| Compound | Space group | System | Method | Strain normal to the (110) plane [%] |
|---|---|---|---|---|
| NaCuC2 | P4/mmm | -2% biaxial strain in the (110) plane | r²SCAN | 0.751 |
| tetragonal Sc$_{2}$ZnAl | P4/mmm, tetragonal | (110)-plane biaxial strain: +3% | r²SCAN | -1.248 |
| rutile SnO$_{2}$ | - | (110)-plane biaxial strain: +2.4% | r²SCAN | -0.885 |
| tetragonal InBN$_{2}$ | P$\bar{4}$m2, tetragonal | (110)-plane biaxial strain: -0.75% | r²SCAN | 0.750 |
| Ir5Ni | P4/mmm | +2% biaxial strain in the (110) plane | r²SCAN | -1.585 |
| tetragonal ordered SrS$_{0.5}$Se$_{0.5}$ | P4/mmm, tetragonal | (110)-plane biaxial strain: -0.75% | r²SCAN | 0.231 |
| tetragonal Mn$_{3}$FeNi$_{2}$ | P4/mmm, tetragonal | (110)-plane biaxial strain: +3% | r²SCAN | 0.632 |
| tetragonal SrHfO$_{3}$ | - | (110)-plane biaxial strain: +0.75% | r²SCAN | -0.378 |
| tetragonal Zr$_{3}$Sc$_{3}$Ru$_{2}$Pd$_{4}$ | I4/mmm, tetragonal | (110)-plane biaxial strain: +1.6% | r²SCAN | -1.357 |
| tetragonal Ge$_{2}$Si | I4$_{1}$/amd, tetragonal | (110)-plane biaxial strain: +2% | r²SCAN | -1.417 |
| tetragonal Ta$_{2}$Co | I4/mcm, tetragonal | (110)-plane biaxial strain: -2% | r²SCAN | 2.264 |
| tetragonal ordered Ga$_{0.5}$Al$_{0.5}$P | P$\bar{4}$m2, tetragonal | (110)-plane biaxial strain: -1.6% | r²SCAN | 1.458 |
| tetragonal ordered Rb$_{0.5}$K$_{0.5}$LiSe | P4mm, tetragonal | (110)-plane biaxial strain: +1.5% | r²SCAN | -0.601 |
| Ti3MoCuNi | I4/mmm | +1% biaxial strain in the (110) plane | r²SCAN | -1.176 |
| infinite-layer CaCuO$_{2}$ | - | (110)-plane biaxial strain: +1.6% | r²SCAN | -0.624 |
| LiIn2SbTe2 | I-4m2 | +1.5% biaxial strain in the (110) plane | HSE06 | -1.559 |